Simulation summary

Compound	Space group	Functional	Result
UCoBa2O6	Fm-3m	HSE06	computed least direct gap 2.98 eV; computed band gap with spin-orbit coupling 2.73 eV
GaSe2	P-1	HSE06	computed least direct gap 1.49 eV; computed band gap with spin-orbit coupling 1.43 eV
MgAl2(PO4)2(OH)2·8H2O	P-1	HSE06	computed least direct gap 7.06 eV; computed band gap with spin-orbit coupling 7.00 eV
Li2WBr6	R-3	HSE06	computed least direct gap 1.25 eV